DFT results

* trigonal NbSeTe (P3m1, #156), -3.6% biaxial strain in the (0001) plane: LDA (remark: doubtful: it includes the strain energy of another functional's geometry) energy relative to the unstrained structure 22.97 meV/atom
* tetragonal Co2Au (I4/mmm, #139): PBE magnetic moment 1.15 μB per atom
* orthorhombic VW3 (Cmmm, #65), +2.4% biaxial strain in the (010) plane, other dimensions held: PET-OMAD-S (machine-learned potential) wavenumber of the lowest-lying optical phonon at the Brillouin zone centre (negative if imaginary) 84.35 1/cm
* Nd2Zn3Tl3 (Pmmm), +1.6% biaxial strain in the (010) plane, other dimensions held: PBE density of states within about 0.2 eV of the Fermi energy 1.317 states/eV per atom, spin polarisation of the electronic states near the Fermi level 39.18 %, max. atomic spin moment ms 3.201 μ_B, energy relative to the unstrained structure 3.171 meV/atom, mean in-plane stress σ∥ (positive = tensile) 1.341 GPa
* cubic tetrairon nitride (Fe4N) (P-43m, #215): PBEsol unit-cell parameter a 3.744 Å, calculated density 7.513 g/cc, average nearest-neighbor distance 1.763 Å; vs observed: a = 3.797 Å; Fe4N (roaldite, γ', Pm-3m): density 7.21 g/cm³
* tetragonal Al2AsSb (P-4m2, #115): RPBE+D3 average electron effective mass 0.14 m_0
* monoclinic In5AlSb6 (Cm, #8): PBE atomic volume 35.4 Å3/atom
* rhombohedral Ni4In7Sb (R3m, #160), +1.2% biaxial strain in the (0001) plane: CHGNet 0.3.0 (machine-learned potential) energy relative to the unstrained structure 0.796 meV/atom, mean in-plane stress σ∥ (positive = tensile) 0.520 GPa
* hexagonal barium zirconium sulfide (BaZrS3) (P63/mmc, #194): PBEsol E_f -1.84 eV/atom
* trigonal GeSi3O8 (P3, #143): PBE atomic volume 16.6 Å3/atom
* Mg2SnZnO4 (I4mm), at 6 GPa: HSE06 computed bandgap 2.99 eV
* hexagonal V2Cr3CP3 (P63/mcm, #193): PBE unit-cell parameter a 6.775 Å, lattice parameter c 5.039 Å
* trigonal In3Ga3N4As2 (P3m1, #156): WC density of states within about 0.4 eV of the Fermi energy 0.078 states/eV per atom
* orthorhombic NiCoPt2 (Cmmm, #65), -1% biaxial strain in the (010) plane: vdW-DF-cx density of states within about 0.2 eV of the Fermi energy 1.282 states/eV per atom, ⟨vF⟩ 2.997 10⁵ m/s, spin polarisation of the electronic states near the Fermi level -57.58 %, max. atomic spin moment ms 1.762 μ_B
* 6H-SiC (P63mc), started as P63mc: PBE+D3(BJ) computed bandgap 2.10 eV; vs observed: band gap 2.9 eV (6H, 300 K, indirect)
* tetragonal CdCuGe2O4 (P4mm, #99): rev-vdW-DF2 E_f -0.88 eV/atom